DFT results

r²SCAN run on BiAu3O6 in C2/m finished: electrons per atom (filled shells, O 2p) = 4.9, band centre from the valence band top (filled shells, O 2p) = -4.07 eV
r²SCAN run on Cu3SbSe4 in #215 finished: mean Bader basin volume (Cu) = 15.0 Å³, mean Bader basin volume (Sb) = 24.8 Å³, mean Bader basin volume (Se) = 27.8 Å³
r²SCAN run on YSn3 in I4/mmm finished: absorption of a small sphere in water (400 to 700 nm) = 11 μm²/μm³, absorption of a small sphere in water (700 to 1350 nm) = 2.4 μm²/μm³
r²SCAN run on LaPt2Ga in #62 finished: plasma frequency = 2.95 eV, rms Fermi velocity = 4.23 ×10⁵ m/s, resistivity times mean free path = 25.7 ×10⁻¹⁶ Ω m², lowest plasma frequency = 2.44 eV, highest plasma frequency = 3.51 eV, resistivity times mean free path along best axis = 18.1 ×10⁻¹⁶ Ω m²
r²SCAN+rVV10 run on (NO2)RuF6 in #65 finished: mean Bader charge (Ru) = 2.54 e, mean Bader charge (N) = 1.07 e, mean Bader charge (O) = -0.08 e, mean Bader charge (F) = -0.58 e
r²SCAN run on CaY2Ge2 in #127 finished: plasma frequency = 2.03 eV, rms Fermi velocity = 3.64 ×10⁵ m/s, resistivity times mean free path = 43.9 ×10⁻¹⁶ Ω m², lowest plasma frequency = 2.01 eV, highest plasma frequency = 2.05 eV, resistivity times mean free path along best axis = 43.9 ×10⁻¹⁶ Ω m²
r²SCAN run on SrAgGa3 in #63 finished: states at the Fermi level per eV per atom of its element (Sr 4d) = 0.32, states at the Fermi level per eV per atom of its element (Ag 4d) = 0.069, states at the Fermi level per eV per atom of its element (Ga 4s) = 0.065, states at the Fermi level per eV per atom of its element (Ga 4p) = 0.31
r²SCAN+rVV10 run on C14H12N4 in P-1 finished: electron density of states mass = 4.6 m_e, effective density of conduction states at 300 K = 2.5e+20 per cm³, distance to the next conduction band = 0.01 eV, hole mass = 7.4 m_e, hole density of states mass = 7.2 m_e, effective density of valence states at 300 K = 4.9e+20 per cm³
r²SCAN+rVV10 run on Sr2Rh3CuBi4 in #115 finished: wavelength (dip in reflectance) = 430 nm, reflectance (dip in reflectance) = 29 %
r²SCAN+U+rVV10 shifted to the HSE06 gap run on V2OF7 in #8 finished: refractive index at 589 nm (at 13° from a) = 1.56, refractive index at 589 nm (at 56° from c) = 1.69, refractive index at 589 nm (along b) = 1.70
r²SCAN run on MgAuAs in #216, 197Au Mössbauer parameters finished: quadrupole splitting (Au) = 0.00 mm/s
r²SCAN+rVV10 run on NpNBr in R-3m finished: magnetic moment = 0.0 μB/atom